With r²SCAN, we obtain for Co₂MnPd [#99] (at p = 6 GPa) (remark: without LO-TO splitting) a top optical phonon of 278 cm-1.

With SG4, we obtain for beta-O₂Pt (remark: without LO-TO splitting) a top optical phonon of 708 cm-1. Experiment gives O2Pt (α, P-3m1) a highest zone-centre phonon of 560 cm⁻¹ (Eg, highest of Raman-active modes only, Raman scattering).